Calculated properties

| Compound | Space group | Case | measured | Theory | Result |
|---|---|---|---|---|---|
| In₂Al₄N₅Sb | P3m1 | - | - | hybrid DFT (HSE06) | density of states within about 0.4 eV of the Fermi level 0.066 states/eV per atom |
| Ag₂HgSnTe₄ | Pmm2 | - | - | TASK | density of states within about 0.4 eV of the Fermi level 0.139 states/eV per atom |
| MnGa₂SbO₈ | Cmmm | - | - | DFT (r2SCAN) | density of states within about 0.4 eV of the Fermi level 0.264 states/eV per atom; spin polarisation near the Fermi level 73.76 %; largest spin moment on one atom 2.432 μB |
| Sc₆Zn₇ | R3̄m | - | - | DFT (r2SCAN) | density of states within about 0.4 eV of the Fermi level 0.958 states/eV per atom; shear modulus (Hill average) 35.59 GPa; Young's modulus (Hill average) 92.76 GPa; elastic constant C11 125.7 GPa; elastic constant C12 52.10 GPa; elastic constant C13 57.80 GPa |
| HfCo4Ge6 | I-42m | +1% uniaxial strain along [110] | - | DFT (PBEsol) | density of states within about 0.4 eV of the Fermi level 0.526 states/eV per atom; energy relative to the unstrained cell 0.377 meV/atom; uniaxial stress, positive in tension 0.958 GPa |
| NpSi | P21/m | +1.5% biaxial strain in the (100) plane | - | DFT (PBEsol) | density of states within about 0.4 eV of the Fermi level 2.288 states/eV per atom; largest spin moment on one atom 3.080 μB; energy relative to the unstrained cell 6.314 meV/atom; mean in-plane stress, positive in tension 3.057 GPa |
| V₈Ga₄BC₃ | R3m | -1.6% biaxial strain in the (0001) plane | - | DFT (r2SCAN) | density of states within about 0.4 eV of the Fermi level 0.473 states/eV per atom; energy relative to the unstrained cell 6.981 meV/atom; mean in-plane stress, positive in tension -6.169 GPa |
| vanadium oxydifluoride | C2/c | - | - | DFT (r2SCAN) | density of states within about 0.4 eV of the Fermi level 0.254 states/eV per atom; spin polarisation near the Fermi level 99.96 %; largest spin moment on one atom 1.072 μB |
| Zr₂V₄TaMoGe₄ | I4mm | - | - | optB88-vdW | density of states within about 0.4 eV of the Fermi level 0.555 states/eV per atom |
| TaW₃S₄Se₄ | Imm2 | -1.6% biaxial strain in the (010) plane | - | GFN1-xTB (tight binding) | density of states within about 0.4 eV of the Fermi level 0.464 states/eV per atom |
| NbW₂Mo₈ | C2/m | -1.2% biaxial strain in the (001) plane | - | DFT (r2SCAN) | density of states within about 0.4 eV of the Fermi level 0.517 states/eV per atom; energy relative to the unstrained cell 6.513 meV/atom; mean in-plane stress, positive in tension -5.232 GPa |
| MnPtCuAl | F4̄3m | spins up-up-down-down | - | vdW-DF2 | density of states within about 0.4 eV of the Fermi level 0.582 states/eV per atom; largest spin moment on one atom 3.568 μB |
| La₆As₂SbBi₃ | C2/m | -2% biaxial strain in the (010) plane | - | optB88-vdW | density of states within about 0.4 eV of the Fermi level 0.213 states/eV per atom |
| TiRe₃S₄Se₄ | P3m1 | - | - | HSE06+D3(BJ) | density of states within about 0.4 eV of the Fermi level 0.559 states/eV per atom |
| Nb₂CrMn₃Ru₆ | C2/m | - | - | DFT (LDA) | density of states within about 0.4 eV of the Fermi level 0.977 states/eV per atom; spin polarisation near the Fermi level 35.71 %; largest spin moment on one atom 2.971 μB |
| NpSn₃ | Pm3̄m | +4.5% biaxial strain in the (001) plane | unstrained NpSn3 (Pm-3m): ordered moment 0.28 μB (for Np) | PBEsol+SOC | density of states within about 0.4 eV of the Fermi level 1.511 states/eV per atom; largest spin moment on one atom 3.299 μB; largest orbital moment on one atom, in size 2.939 μB |
| AlGa₅N₅As | P3m1 | - | - | GAM | density of states within about 0.4 eV of the Fermi level 0.082 states/eV per atom |
| Hf4NbFe5 | P4/mmm | no spin | - | DFT (PBEsol) | density of states within about 0.4 eV of the Fermi level 0.818 states/eV per atom; energy relative to the ferromagnetic start 8.76 meV per Fe atom |
| HgScAu | Cmcm | - | - | DFT (LDA) | density of states within about 0.4 eV of the Fermi level 0.556 states/eV per atom |
| CaCoIn | Pnma | - | - | mBEEF | density of states within about 0.4 eV of the Fermi level 0.972 states/eV per atom |
| CaPd₆Bi | Cmmm | - | - | DFT (PBEsol) | density of states within about 0.4 eV of the Fermi level 0.531 states/eV per atom |
| Hf₄NbSe₅Te₅ | P3m1 | - | - | hybrid DFT (HSE06) | density of states within about 0.4 eV of the Fermi level 0.183 states/eV per atom |
| CaPtSn | P213 | - | - | SG4 | density of states within about 0.4 eV of the Fermi level 0.539 states/eV per atom |
| AlIn | Fdd2 | - | - | hybrid DFT (HSE06) | density of states within about 0.4 eV of the Fermi level 0.411 states/eV per atom |